[r2SCAN] a-InZnO (In:Zn = 2:1), In atom (bonded to 5 O; 2.85 Å from the defect) at interstitial H (charge +1; as a hydroxyl; nearest metals Zn at 2.5 Å, In at 2.6 Å, In at 2.6 Å, Zn at 2.7 Å and In at 2.8 Å) (remark: such values missed their lab check, which had only other elements; a learned potential made the glass): indium-115 quadrupolar coupling C_Q = 75 MHz, electric field gradient asymmetry parameter = 0.82
[LAK on r2SCAN geometries] amorphous In-Zn oxide (In:Zn = 5:1), In atom (with a share of the trapped electrons; neighbours O at 2.11, 2.18 and 2.20 Å; nearest metal Zn at 2.90 Å; 1.57 Å from the defect) at an O vacancy (charge 0; the missing O was bonded to 2 In and 2 Zn; nearest metals In at 1.6 Å, Zn at 1.9 Å, In at 2.2 Å, Zn at 2.7 Å and In at 3.8 Å) (remark: such values missed their lab check, which had only other elements; a learned potential made the glass; it may ionize in a larger cell): indium-115 quadrupolar coupling C_Q = -135 MHz, electric field gradient asymmetry parameter = 0.70